First-principles data

- non-crystalline Ga-Zn oxide of metal composition Ga:Zn = 5:1, Zn atom (neighbours O at 1.89, 1.91 and 1.93 Å; nearest metal Ga at 2.97 Å; 2.3 Å from the defect) at an O vacancy (charge +1; the missing O was bonded to 1 Ga and 2 Zn; nearest metals Ga at 1.9 Å, Zn at 2.3 Å, Zn at 2.5 Å, Ga at 3.3 Å and Ga at 3.5 Å): r2SCAN meta-GGA (remark: a learned potential made the glass; this form is never the stable one in HSE06) atomic s spin population ρ$_{s}$ in the PAW sphere 0.007 electrons, p-orbital spin population in the atom's PAW sphere 0.011 electrons, d-projected spin population within the atomic PAW sphere 0.006 electrons